HfZrZn4, (100) film, about 8 Å thick ({11-20} on the underlying hexagonal axes) | r2SCAN meta-GGA | DOS within ~0.2 eV of E<sub>F</sub>: 0.971 states/eV per atom
SrLaCoH<sub>6</sub> (strontium lanthanum cobalt hydride) (space group F-43m), (110)-oriented surface, 10.3-Å-thick slab | PBEsol+SOC | DOS within ~0.2 eV of E<sub>F</sub>: 0.353 states/eV per atom | maximum local spin moment: 0.593 μB | maximum absolute site-resolved orbital moment m<sub>orb</sub>: 0.028 μB